First-principles data

At the r2SCAN+rVV10 level, an uncharged 180° domain wall in an SnS-type monolayer of Ge2SSe (Ge and S above, Ge and Se below) (started between two rows, two walls per 10 cells) (remark: not checked against measurements; the wall may be at a saddle, and functionals differ widely) shows a domain wall energy (negative if stripe domains are favored) of 173.53 meV/Å, a wall width from the steepest gradient between rows of 3.2 Å and a maximum polar displacement between domain walls normalized to the single-domain value of 1.04.
According to r2SCAN+rVV10, 1L NbOCl<sub>2</sub> (NbOI<sub>2</sub>-type) with a neutral 180° domain wall (at +4% strain along the metal-oxygen chain axis with the other axis held, started within a pair of chains, two walls per 4 cells) (remark: not checked against measurements; the wall may be at a saddle, and functionals differ widely) has a domain wall energy (negative if stripe domains are favored) of 2.40 meV/Å, a wall width from the steepest gradient between rows of 3.0 Å and a maximum polar displacement between domain walls normalized to the single-domain value of 1.
At the r2SCAN+rVV10 level, an uncharged 180° domain wall in an SnS-type monolayer of PbGeSe2 (Ge and Se above, Pb and Se below) (started on a row with a lower metal, two walls per 10 cells) (remark: not checked against measurements; the wall may be at a saddle, and functionals differ widely) shows a domain wall energy (negative if stripe domains are favored) of 62.47 meV/Å, a wall width from the steepest gradient between rows of 3.8 Å and a maximum polar displacement between domain walls normalized to the single-domain value of 1.07.
At the r2SCAN+rVV10 level, 1L TiOBr<sub>2</sub> (NbOI<sub>2</sub>-type) with a neutral 180° domain wall (started between two chains, two walls per 4 cells) (remark: not checked against measurements; the wall may be at a saddle, and functionals differ widely) shows a domain wall energy (negative if stripe domains are favored) of 0.08 meV/Å, a wall width from the steepest gradient between rows of 3.6 Å and a maximum polar displacement between domain walls normalized to the single-domain value of 1.
At the PBEsol level, 1L SiS (SnS-type) with a neutral 180° domain wall (started on a row with an upper metal, two walls per 6 cells) (remark: not checked against measurements; the wall may be at a saddle, and functionals differ widely) shows a domain wall energy (negative if stripe domains are favored) of 261.17 meV/Å and a maximum polar displacement between domain walls normalized to the single-domain value of 1.05.
At the PBEsol level, an uncharged 180° domain wall in a CuInP2S6-type monolayer of CuAlP2Se6 (started between two rows of mobile ions, two walls per 4 cells) (remark: not checked against measurements; the wall may be at a saddle, and functionals differ widely) shows a domain wall energy (negative if stripe domains are favored) of -15.32 meV/Å, a wall width from the steepest gradient between rows of 4.9 Å and a maximum polar displacement between domain walls normalized to the single-domain value of 1.13.
At the r2SCAN+rVV10 level, 1L GeS (SnS-type) with a neutral 180° domain wall (at +4% strain along the armchair axis with the other axis held, started on a row with an upper metal, two walls per 10 cells) (remark: not checked against measurements; the wall may be at a saddle, and functionals differ widely) shows a domain wall energy (negative if stripe domains are favored) of 246.31 meV/Å, a wall width from the steepest gradient between rows of 4.2 Å and a maximum polar displacement between domain walls normalized to the single-domain value of 1.09.